Simulation summary

crystal & symmetry & case & functional & remark & formation energy [eV] \\
\hline
Al$_{3}$Ca$_{2}$Si$_{4}$ & P2$_{1}$ & neutral point defect Vac$_{Al}$ (7-fold site), 36-atom supercell, referenced to the pure elements & r2SCAN+D4 & doubtful & -0.22 \\
KNa$_{2}$O$_{3}$PS & Cm & neutral point defect Na$_{K}$, 32-atom supercell, referenced to the pure elements & LDA & doubtful: it includes the strain energy of another functional's geometry & 0.69 \\
ordered Ga$_{0.5}$Al$_{0.5}$As$_{0.125}$Sb$_{0.875}$ & P1 & neutral point defect Vac$_{Al}$ (site 3 of 4), 32-atom supercell, referenced to the pure elements & LDA & doubtful: it includes the strain energy of another functional's geometry & 2.48 \\
AgCuMg$_{3}$Y$_{3}$Zn & P$\bar{6}$ & neutral point defect Mg$_{Y}$, 27-atom supercell, referenced to the pure elements & HSE06 & doubtful: it includes the strain energy of another functional's geometry & 0.67 \\
AgMoPt$_{2}$ & P4/mmm & neutral point defect Vac$_{Ag}$, 32-atom supercell, referenced to the pure elements & r²SCAN & - & 1.14 \\
Al$_{3}$Ge$_{2}$La$_{3}$Rh & P31m & neutral point defect Al$_{Ge}$, 27-atom supercell, referenced to the pure elements & HSE06 & doubtful: it includes the strain energy of another functional's geometry & 1.08 \\
AgCa$_{2}$Ge$_{3}$Zn$_{4}$ & P$\bar{4}$m2 & neutral point defect Vac$_{Ge}$ (5-fold site), 30-atom supercell, referenced to the pure elements & r2SCAN+D3(BJ)-ATM & - & 1.58 \\
GaVZn$_{2}$ & P4/mmm & neutral point defect Va$_{Ga}$, 32-atom supercell, referenced to the pure elements & PET-OMat-S (machine-learned potential) & - & 1.56 \\
2H-niobium ditelluride & - & neutral point defect Te$_{i}$, 24-atom supercell, Te-rich conditions & HSE06+D3(BJ) & doubtful: it includes the strain energy of another functional's geometry & 0.77 \\
ordered Ta$_{0.5}$Nb$_{0.5}$W$_{0.5}$Mo$_{0.5}$ & F$\bar{4}$3m & neutral point defect Vac$_{Ta}$, 32-atom supercell, referenced to the pure elements & TPSS & doubtful: it includes the strain energy of another functional's geometry & 5.29 \\
copper(III) fluoride & P6$_{3}$22 & neutral point defect Vac$_{Cu}$, 24-atom supercell, Cu-rich conditions & r2SCAN+D3(BJ)-ATM & doubtful: it includes the strain energy of another functional's geometry & 6.10 \\
C$_{2}$VZr$_{3}$ & P6$_{3}$/mmc & neutral point defect Zr$_{i}$, 36-atom supercell, referenced to the pure elements & r²SCAN & not the ground state & -1.28 \\
GaHf$_{2}$Zn$_{3}$ & Pmm2 & neutral point defect Vac$_{Zn}$ (next to 1 Ga and 2 Zn), 36-atom supercell, referenced to the pure elements & HSE06 & doubtful: it includes the strain energy of another functional's geometry & 1.89 \\
RuZr$_{4}$ & I4/m & neutral point defect Ru$_{Zr}$, 25-atom supercell, Ru-rich conditions & r2SCAN+rVV10 & doubtful: it includes the strain energy of another functional's geometry & -0.11 \\
AlGaNP & Cm & neutral point defect Vac$_{Ga}$ (next to 2 N), 36-atom supercell, referenced to the pure elements & r²SCAN & - & 3.25 \\
Ir$_{5}$PtW$_{2}$ & Amm2 & neutral point defect Vac$_{W}$ (site 1 of 2), 32-atom supercell, referenced to the pure elements & HSE06 & doubtful: it includes the strain energy of another functional's geometry & 1.88 \\
In5Ga2As7 & I-4m2 & neutral As vacancy (site 2 of 4), 28-atom cell, from the pure elements & PET-MAD-S 1.6 (machine-learned potential) & - & 2.60 \\
Ag$_{2}$Cl$_{6}$Rh & R$\bar{3}$ & neutral point defect Rh$_{Ag}$, 36-atom supercell, referenced to the pure elements & HSE06+D3(BJ) & doubtful: it includes the strain energy of another functional's geometry & -2.93 \\
Ti2TaSn & P42/mmc & neutral Ti-on-Ta antisite, 32-atom cell, from the pure elements & HSE06 & doubtful: it includes the strain energy of another functional's geometry & -0.44 \\
ordered Hg$_{0.125}$Zn$_{0.875}$S & Cm & neutral point defect Cu$_{i}$, 32-atom supercell, referenced to the pure elements & PBEsol & - & 2.10 \\
La$_{2}$Pd$_{5}$Pt & Pbam & neutral point defect La$_{Pd}$ (site 3 of 3), 32-atom supercell, referenced to the pure elements & rev-vdW-DF2 & doubtful: it includes the strain energy of another functional's geometry & 1.16 \\
Mo4S7Te & P3m1 & neutral S vacancy (site 1 of 7), 36-atom cell, from the pure elements & MACE-MPA-0+D3(BJ) (machine-learned potential) & - & 3.01 \\
Mg$_{2}$Pd$_{9}$Ta & P4/mmm & neutral point defect Vac$_{Pd}$ (site 2 of 4), 24-atom supercell, referenced to the pure elements & MS-PBEl & doubtful: it includes the strain energy of another functional's geometry & 1.43 \\
Ba$_{4}$Cu$_{3}$O$_{6}$Se & Im$\bar{3}$m & neutral point defect Se$_{Cu}$, 28-atom supercell, referenced to the pure elements & PBEsol & - & 0.54 \\